Computed values

According to r²SCANh, LaB3O6 (C2/c) has a net magnetic moment of 0.00 μB/atom.

At the r²SCANh level, lead bismuth telluride (Pb₅Bi₂Te₈) (P3̄m1, trigonal) shows a net magnetic moment of 0.00 μB/atom.

According to r²SCAN+rVV10, AgCuMgSiTe₄ (I4̄, tetragonal) has a net magnetic moment of 0.00 μB/atom.

According to r2SCAN meta-GGA, intermetallic Y₄ZnGa₃ (Pmm2, orthorhombic) has a net magnetic moment of 0.10 μB/atom.

According to r2SCAN meta-GGA, silver aluminum tin selenide (AgAlSnSe₄) (I4̄, tetragonal) has a net magnetic moment of 0.00 μB/atom.

At the r2SCAN meta-GGA level, CuIn3Sb2Te2 (P-4m2) shows a net magnetic moment of 0.00 μB/atom.

At the DFT (PBEsol) level, hexagonal TaB₂ shows a net magnetic moment of 0.00 μB/atom.

According to r2SCAN meta-GGA, cesium sodium hafnium telluride (CsNaHfTe₃) (C2/c, monoclinic) has a net magnetic moment of 0.00 μB/atom.

At the r²SCAN+rVV10 level, potassium magnesium tin telluride (K₂MgSnTe₄) (I4̄2m, tetragonal) shows a net magnetic moment of 0.00 μB/atom.

At the r2SCAN meta-GGA level, zinc zirconium nitride (ZnZr₆N₄) (Cmcm, orthorhombic) shows a net magnetic moment of 0.00 μB/atom.

According to r2SCAN meta-GGA, intermetallic BaPtIn₃ (I4mm, tetragonal) has a net magnetic moment of 0.00 μB/atom.

At the r2SCAN meta-GGA level, SrCu₂GeS₄ (P3₂21, trigonal) shows a net magnetic moment of 0.00 μB/atom.

At the r²SCAN+U level, GaV3O9 (C2/c) shows a net magnetic moment of 0.00 μB/atom.

At the r²SCAN+U level, potassium gadolinium copper oxide (KGdCuO₃) (C2/m, monoclinic) shows a net magnetic moment of 0.00 μB/atom.

At the r2SCAN meta-GGA level, niobium vanadium oxide (NbV₂O₇) (Pa3̄, cubic) (remark: the magnetic order is undecided) shows a net magnetic moment of 0.08 μB/atom.

At the r2SCAN meta-GGA level, silver zinc gallium sulfide (AgZnGaS₃) (C222, orthorhombic) shows a net magnetic moment of 0.00 μB/atom.